amorphous oxide with a metal composition of In:Ga:Zn = 1:3:2, O atom (bonded to 1 In and 2 Ga at 1.84 to 2.21 Å), defect-free, melt-quenched sample 7 | HSE06 on r2SCAN geometries (remark: such values missed their lab check; a learned potential made the glass) | ¹⁷O quadrupole coupling C_Q (eQV_zz/h): 4.99 MHz
amorphous GaZnO_x (Ga/Zn = 1/2), O atom (bonded to 1 Ga and 3 Zn; 2.91 Å from the defect) at an O vacancy (charge 0; the missing O was bonded to 2 Ga and 1 Zn; nearest metals Ga at 1.6 Å, Ga at 1.6 Å, Zn at 2.9 Å, Zn at 3.4 Å and Zn at 3.4 Å) | LAK on r2SCAN geometries (remark: such values missed their lab check; a learned potential made the glass; includes a lasting rearrangement of the glass) | ¹⁷O quadrupole coupling C_Q (eQV_zz/h): -2.05 MHz
low-density amorphous InGaZnO4 (5.24 g/cm³), O atom (bonded to 2 Ga and 1 Zn at 1.84 to 2.14 Å), defect-free, melt-quenched sample 2 | r2SCAN (remark: such values missed their lab check; a learned potential made the glass) | ¹⁷O quadrupole coupling C_Q (eQV_zz/h): -5.55 MHz | asymmetry parameter η of the electric field gradient tensor: 0.50
amorphous oxide with a metal composition of In:Ga:Zn = 1:3:6, O atom (bonded to 2 Ga and 1 Zn at 1.80 to 2.01 Å), defect-free, melt-quenched sample 3 | r2SCAN with semicore states (remark: such values missed their lab check; a learned potential made the glass; the sign means little, as η is near 1) | ¹⁷O quadrupole coupling C_Q (eQV_zz/h): 5.53 MHz
amorphous oxide with a metal composition of In:Ga:Zn = 3:1:1, O atom (bonded to 1 In and 3 Zn; 2.49 Å from the defect) at interstitial H (charge -1; as H on metal; nearest metals Zn at 1.7 Å, In at 1.9 Å, Zn at 2.3 Å, In at 2.7 Å and In at 3.3 Å) | LAK on r2SCAN geometries (remark: such values missed their lab check; a learned potential made the glass; usually not the lowest form at this charge; includes a lasting rearrangement of the glass) | ¹⁷O quadrupole coupling C_Q (eQV_zz/h): -1.60 MHz
amorphous oxide with a metal composition of In:Ga:Zn = 3:1:2, O atom (bonded to 1 In and 2 Ga; 3.96 Å from the defect) at an O vacancy holding one H (charge +1; as H on metal; the missing O was bonded to 3 In; nearest metals In at 2.1 Å, In at 2.2 Å, In at 2.6 Å, Zn at 3.3 Å and Zn at 3.5 Å) | r2SCAN (remark: such values missed their lab check; a learned potential made the glass) | ¹⁷O quadrupole coupling C_Q (eQV_zz/h): 5.79 MHz | asymmetry parameter η of the electric field gradient tensor: 0.36
amorphous In-Ga-Zn oxide (In:Ga:Zn = 1:1:2), O atom (bonded to 2 In, 1 Ga and 1 Zn at 1.85 to 2.47 Å), defect-free, quenched sample 3 | r2SCAN with semicore states (remark: such values missed their lab check; a learned potential made the glass) | ¹⁷O quadrupole coupling C_Q (eQV_zz/h): 1.28 MHz
amorphous oxide with a metal composition of In:Ga:Zn = 5:1:6, O atom (bonded to 1 In and 3 Zn; 3.11 Å from the defect) at an O vacancy holding one H (charge +1; as H on metal; the missing O was bonded to 2 In and 2 Zn; nearest metals Zn at 2.0 Å, In at 2.3 Å, Zn at 2.4 Å, In at 2.5 Å and Zn at 2.9 Å) | r2SCAN (remark: such values missed their lab check; a learned potential made the glass) | ¹⁷O quadrupole coupling C_Q (eQV_zz/h): 1.94 MHz | asymmetry parameter η of the electric field gradient tensor: 0.82
amorphous oxide with a metal composition of In:Ga:Zn = 4:2:3, O atom (bonded to 2 In and 2 Ga; 3.37 Å from the defect) at an O vacancy holding one H (charge -1; as H on metal; the missing O was bonded to 2 In and 2 Ga; nearest metals In at 1.5 Å, Zn at 1.7 Å, In at 2.3 Å, Ga at 2.8 Å and Ga at 3.7 Å) | r2SCAN (remark: such values missed their lab check; a learned potential made the glass; metals trap two of the electrons, and in HSE06 such forms are almost never as stable as charge +1) | ¹⁷O quadrupole coupling C_Q (eQV_zz/h): 2.67 MHz | asymmetry parameter η of the electric field gradient tensor: 0.61
amorphous In-Ga-Zn oxide (In:Ga:Zn = 10:1:1), O atom (bonded to 3 In and 1 Zn; 2.50 Å from the defect) at interstitial H (charge +1; as a hydroxyl; nearest metals In at 2.5 Å, In at 2.6 Å, In at 2.6 Å, In at 2.9 Å and In at 3.1 Å) | LAK on r2SCAN geometries (remark: such values missed their lab check; a learned potential made the glass) | ¹⁷O quadrupole coupling C_Q (eQV_zz/h): 2.99 MHz
amorphous oxide with a metal composition of In:Ga:Zn = 5:1:3, O atom (bonded to 2 In and 1 Ga; 3.44 Å from the defect) at an O vacancy holding one H (charge +1; as H on metal; the missing O was bonded to 1 Ga and 2 Zn; nearest metals Ga at 1.9 Å, Zn at 2.0 Å, Zn at 2.3 Å, In at 3.0 Å and Ga at 3.4 Å) | LAK on r2SCAN geometries (remark: such values missed their lab check; a learned potential made the glass; the sign means little, as η is near 1) | ¹⁷O quadrupole coupling C_Q (eQV_zz/h): -4.26 MHz
amorphous In-Ga-Zn oxide (In:Ga:Zn = 2:1:1), O atom (bonded to 2 In and 1 Ga; 2.49 Å from the defect) at interstitial H (charge -1; as H on metal; nearest metals Zn at 1.7 Å, Zn at 1.8 Å, In at 2.1 Å, In at 3.1 Å and In at 3.3 Å) | r2SCAN (remark: such values missed their lab check; a learned potential made the glass; usually not the lowest form at this charge) | ¹⁷O quadrupole coupling C_Q (eQV_zz/h): 4.49 MHz | asymmetry parameter η of the electric field gradient tensor: 0.36